Simulation summary

Within HSE06, the (001) surface plane of orthorhombic CaCu2O3 in #59 (outermost layer Ca, subsurface O, from the bulk band edges) (remark: The ionisation energy lies outside the usual range, so it may be wrong) is found to have an EA of -0.73 eV. The (110) surface plane of monoclinic Sr2PtIrO6 in #12 (outermost layer Pt, subsurface O, from the bulk band edges) was studied in HSE06, where its EA equals 3.97 eV. The (01-18) surface of MgHgSe2 in R3m (ending in HgSe (out of MgHgSe2) over MgHgSe2, from the bulk band edges) was studied in HSE06, where its EA equals 5.15 eV. Within r2SCAN+rVV10, the (10-11) surface plane of rhombohedral K4HgAs2 in #166 (outermost layer K, subsurface K and As, from the bulk band edges) is found to have an EA of 1.33 eV. The (010) surface plane of monoclinic CaV2O6 in #12 (outermost layer CaV2O6, subsurface CaV2O6, from the bulk band edges) was studied in HSE06, where its EA equals 3.89 eV. The (11-20) surface plane of phenacite-type Ge3N4 (outermost layer a half-occupied layer of N, subsurface Ge, from the bulk band edges) was studied in HSE06, where its EA equals 3.31 eV. Within HSE06, the (10-1) surface of Sr2ZnBiP in P21/m (ending in Bi over Sr, from the bulk band edges) is found to have an EA of 2.68 eV. In experiments on TiO2 (rutile, P42/mnm), the electron affinity is 4 eV. Within r²SCAN, the (110) surface plane of rutile TiO2 (outermost layer O, subsurface Ti2O2, from the bulk band edges) is found to have an EA of 5.32 eV.